Calculated properties

According to GGA-PBE, a sheet of Zr3S5Te has an enthalpy of formation of -1.46 eV/atom.
At the MACE-MPA-0 (machine-learned potential) level, lithium orthogermanate (Li₄GeO₄) (space group P-1) shows an enthalpy of formation of -2.09 eV/atom.
According to r2SCAN meta-GGA, Nb6AlSiC4 (space group P-6m2) has an enthalpy of formation of -0.66 eV/atom.
According to PET-OMAD-S (machine-learned potential), 19H-silicon carbide has an enthalpy of formation of -0.27 eV/atom. In experiments on SiC (3C, F-43m), the formation enthalpy is -64 kJ/mol.
According to r2SCAN meta-GGA, rutile TaO2 (space group P42/mnm) has an enthalpy of formation of -2.83 eV/atom.
At the PBE+D3(BJ) level, BiVSe4 (space group P-6m2) shows an enthalpy of formation of -0.24 eV/atom.
At the GGA-PBEsol level, WTiS₂Te₂ (space group P3m1) (remark: doubtful: it includes the strain energy of another functional's geometry) shows an enthalpy of formation of -0.69 eV/atom.
According to GGA-PBE, YReSi (space group P4/nmm) has an enthalpy of formation of -0.49 eV/atom.
According to GGA-PBEsol, VBi₂TaO₁₀ (space group Amm2) has an enthalpy of formation of -1.52 eV/atom.
At the PBE+D3(BJ) level, ZrHfI₈ (space group P2) shows an enthalpy of formation of -1.26 eV/atom.
At the r2SCAN meta-GGA level, GeSi₁₃ (space group Cm) (remark: doubtful: it includes the strain energy of another functional's geometry) shows an enthalpy of formation of 0.00 eV/atom.
According to DFT-LDA, PbNaI₃ (space group Pm-3m) has an enthalpy of formation of -0.94 eV/atom.
According to r2SCAN+rVV10, Bi4SeS (space group P-3m1) (remark: doubtful: it includes the strain energy of another functional's geometry) has an enthalpy of formation of -0.18 eV/atom.
According to optB88-vdW, Al₆WTi (space group C2/m) has an enthalpy of formation of -0.30 eV/atom.
At the rev-vdW-DF2 level, Mg₂BVO₆ (space group R3) (remark: doubtful: it includes the strain energy of another functional's geometry) shows an enthalpy of formation of -2.68 eV/atom.
At the GGA-PBE level, Er3Cr4Ge4 (space group Immm) shows an enthalpy of formation of -0.40 eV/atom.
At the GGA-PBEsol level, VMoN2 (space group P-6m2) shows an enthalpy of formation of -0.97 eV/atom.
According to PET-OMat-S (machine-learned potential), RhW (space group Pm-3m) has an enthalpy of formation of 0.39 eV/atom.
At the MACE-MPA-0 (machine-learned potential) level, AlGa₂InO₆ (space group Cm) shows an enthalpy of formation of -2.10 eV/atom.
At the GGA-PBE level, Ta₃WN₂ (space group Imm2) shows an enthalpy of formation of -0.68 eV/atom.
According to PBE+U, Rb3Cr2O2F7 (space group C2/c) has an enthalpy of formation of -2.71 eV/atom.
According to SevenNet-l3i5 (machine-learned potential), TiHfPb₂O₆ (space group P4/mmm) has an enthalpy of formation of -2.41 eV/atom.
According to PET-MAD-S 1.6 (machine-learned potential), Ta₂S₅ (space group Pbam) has an enthalpy of formation of -0.82 eV/atom.
According to PET-MAD-S 1.6 (machine-learned potential), scandium monoselenide (ScSe) (space group P6₃mc) (remark: doubtful: it includes the strain energy of another functional's geometry) has an enthalpy of formation of -1.38 eV/atom.
According to PET-MAD-S 1.6+D3(BJ) (machine-learned potential), copper(I) chloride (CuCl) (space group I4₁/amd) has an enthalpy of formation of -0.53 eV/atom. In experiments on CuCl (nantokite, F-43m), the formation enthalpy is -137.2 kJ/mol (298 K).
According to WC, Cu₃PtAs₂ (space group P-4m2) has an enthalpy of formation of 0.01 eV/atom.
At the GGA-PBE level, TaHfO₄ (space group P2₁/c) shows an enthalpy of formation of -3.00 eV/atom.
According to GGA-PBEsol, Ge₇C (space group Pmn2₁) has an enthalpy of formation of 0.33 eV/atom.
At the SevenNet-0 (machine-learned potential) level, PdCoFe (space group P3m1) (remark: doubtful: it relaxed to a cell whose proportions differ from the given one's by over 8%) shows an enthalpy of formation of 0.08 eV/atom.
At the RPBE level, BaMgF2I2 (space group Cm) shows an enthalpy of formation of -2.58 eV/atom.
According to SevenNet-0+D3(BJ) (machine-learned potential), Bi₂Sb₂S₃Te₃ (space group R3m) has an enthalpy of formation of -0.32 eV/atom.
According to DFT-LDA, SnMoS4 (space group P2/m) has an enthalpy of formation of -0.57 eV/atom.